HSE06 ΔSCF on r2SCAN geometries gives a metal with a share of the trapped electrons at an O vacancy holding one H (charge -1; with two electrons trapped on metals) in InGaZnO₄ (amorphous, quench rate = 270 K/ps) (remark: not checked against measurements; a learned potential made the glass; most sites may ionize in a larger cell; most sites include a lasting rearrangement of the glass; most sites are probably less stable than at charge +1) a 1σ spread of the Zn 2p core-level binding-energy shift over 11 sites where that atom is Zn of 0.49 eV.
r2SCAN ΔSCF gives the nearest metal to an H on metal at an O vacancy holding one H (charge +1) in amorphous ternary oxide containing indium and zinc in a mole ratio of 1 to 2 (remark: not checked against measurements; a learned potential made the glass; some sites include a lasting rearrangement of the glass) a 1σ spread of the Zn 2p core-level binding-energy shift over 18 sites where that atom is Zn of 0.19 eV.